Computed values

With r²SCAN, we obtain for fluorite-type NiSi2 (under an applied pressure of 3 GPa) a density of states N(E) averaged over approximately E_F ± 0.2 eV of 0.270 states/eV per atom and an average Fermi velocity of 7.108 10⁵ m/s. With revPBE, we obtain for a sheet of WMoTe4 an electron affinity of 3.68 eV. Calculations on bismuth bromide (BiBr3) in C2/m, no. 12 with PBE+D3(BJ) (remark: without LO-TO splitting) yield a highest phonon wavenumber at q = 0 (without LO–TO splitting) of 165 1/cm. With B3LYP, we obtain for NaCaAsO4 in Pnma, no. 62 a theoretical E_g (direct) of 5.711 eV.